Simulation summary

According to DFT-r2SCAN, orthorhombic BeZn<sub>2</sub>F<sub>6</sub> (space group C222) (remark: doubtful: the cell and its end members may not have kept one structure) has an energy of mixing from BeF2 and ZnF2 in the P6222 structure of 2.155 meV/atom.